Calculated properties

When SnGe2O6 in C2 is calculated with DFT (PBE), the effective mass of electrons is 0.42 mₑ.